DFT results

MoIr on ZnO(10-10) was studied in r²SCAN, where its interface energy equals 2.18 J/m². the tetragonal MoO2 (100)/cubic Ca3BiN (110) interface was studied in r2SCAN+rVV10 (remark: this method failed a lab check: work of separation), where its work of separation equals 1.16 J/m². the tetragonal Ta2Ni (110)/cubic GeTe (111) interface was studied in r2SCAN+rVV10, where its shortest distance across equals 2.33 Å and its interface dipole equals 0.05 eV. Within r2SCAN with HSE06 band edges, AlGaN2 (0001) with an YSi overlayer (remark: this method failed its lab check) is found to have an electron barrier of -0.47 eV and a hole barrier of 4.65 eV. the 2H-AgAlO2 (10-10)/rhombohedral NaScO2 (10-11) interface was studied in r2SCAN+rVV10, where its work of separation equals 0.54 J/m², its shortest distance across equals 2.19 Å and its interface dipole equals 1.09 eV. Within r²SCAN, Si (100) with a ScCo overlayer is found to have an interface energy of -0.52 J/m². P6/mmm HfB2(0001) on Fm-3m Co2FeSi(111) was studied in r2SCAN+rVV10, where its work of separation equals 4.81 J/m², its shortest distance across equals 2.34 Å and its contact potential equals 0.26 eV. Within r2SCAN+rVV10, the hexagonal BeO (11-20)/hexagonal Ti (10-10) interface (remark: this method missed its lab check) is found to have an electronic permittivity of the film along the normal of 2.95. the fluorite CaF2 (111)/fcc Au (111) interface was studied in r2SCAN+rVV10 (remark: an idealized interface; this method failed its lab check), where its inverse interface capacitance with frozen ions equals 4.5 m²/F and its added equivalent oxide thickness with frozen ions equals 1.6 Å. Within r2SCAN with HSE06's opening, SiO2(amorphous)/HfO2(largely crystalline) with a layer of 50% Eu–50% Nb mixed oxide (remark: a learned potential made the glass; 4f levels left out) is found to have a calculated slab gap of 4.090 eV. Pm-3m HfIr3(111) on C2/m TaTe2(20-1) was studied in r2SCAN+rVV10, where its work of separation equals 1.73 J/m², its shortest distance across equals 2.63 Å and its contact potential equals -0.04 eV. the monoclinic Ga2O3 (100)/tetragonal KN3 (001) interface was studied in r2SCAN+rVV10, where its work of separation equals 0.35 J/m², its shortest distance across equals 2.21 Å and its interface dipole equals 0.90 eV.